DFT results

PBEsol run on NaSr2InI2Br4 (P1) finished: average electronic part of the relative permittivity = 3.577, directionally averaged long-wavelength refractive index = 1.891
PBEsol run on ZnSnSeO6 (P312) (remark: doubtful) finished: average electronic part of the relative permittivity = 4.899, directionally averaged long-wavelength refractive index = 2.213